Ru2IrCuAl4 (space group P4/mmm) was studied in vdW-DF3-opt1, where its density of states within about 0.4 eV of the Fermi level equals 0.319 states/eV per atom.
The (010) surface of Pd3Au2Al (space group Cmmm) (6.2 Å film) was studied in r2SCAN+SOC, where its calculated band gap equals 0.00 eV.
Within r2SCANh, the neutral point defect Br_Ge in Cs2GeBr6 (space group Fm-3m) (supercell size: 36 atoms) is found to have a calculated widest gap near the Fermi level of 1.156 eV, a calculated gap between filled and empty levels of 1.156 eV, a net spin moment of the cell of 1 μB and a largest spin moment on one atom of 0.311 μB.
The (100) surface of Ni7GaAs2 (space group I4/mmm) (5.4 Å film) was studied in BEEF-vdW (remark: doubtful: the cells may differ in a second way, such as a distortion that only some of them made, so their differences needn't come from the stated change), where its work function equals 4.71 eV.